Computed values

Pt₄Sb (Imma) by r²SCAN => plasma frequency 3.41 eV, RMS Fermi velocity 3.93 ×10⁵ m/s, product of resistivity and mean free path 18.2 ×10⁻¹⁶ Ω m², lowest free-carrier plasma energy 2.87 eV, largest intraband plasma frequency 3.79 eV, electrical resistivity times electron mean free path (ρ·λ) for transport along the best axis 15.1 ×10⁻¹⁶ Ω m²
Mg₂GaSi (P2₁/m) by r²SCAN => plasma frequency 4.98 eV, RMS Fermi velocity 9.98 ×10⁵ m/s, product of resistivity and mean free path 20.4 ×10⁻¹⁶ Ω m², lowest free-carrier plasma energy 3.97 eV, largest intraband plasma frequency 5.81 eV, electrical resistivity times electron mean free path (ρ·λ) for transport along the best axis 16.2 ×10⁻¹⁶ Ω m²
La3ScSe4 (Cmmm) by r²SCAN+rVV10 => plasma frequency 4.69 eV, RMS Fermi velocity 5.93 ×10⁵ m/s, product of resistivity and mean free path 14.3 ×10⁻¹⁶ Ω m², lowest free-carrier plasma energy 4.53 eV, largest intraband plasma frequency 4.79 eV, electrical resistivity times electron mean free path (ρ·λ) for transport along the best axis 13.6 ×10⁻¹⁶ Ω m²
SrIrPtGe2 (P4/nmm) by r²SCAN => plasma frequency 4.06 eV, RMS Fermi velocity 5.60 ×10⁵ m/s, product of resistivity and mean free path 18.1 ×10⁻¹⁶ Ω m², lowest free-carrier plasma energy 2.77 eV, largest intraband plasma frequency 4.57 eV, electrical resistivity times electron mean free path (ρ·λ) for transport along the best axis 14.0 ×10⁻¹⁶ Ω m²